DFT results

α-cristobalite SiO$_{2}$(101) with a single-silanol density of 4.9 nm⁻², band of the Hf-N stretch of NH bonded to Hf and N (mixed with the motion of the slab's own bonds; one mode per cell) at the reacting site after the step O-HfCl3* + Me2NNH2 → O-HfCl2(NHNMe2)* + HCl (earlier: HfCl4 binds at O-H and loses Cl as HCl), cell area 1.6 nm² | r²SCAN+rVV10 (remark: the product may have lower forms) | d$_{avg}$ of the bonds involved in the stretching mode 1.995 angstrom | axial component of the bond's Cartesian interatomic force constant 22.0 eV/Å²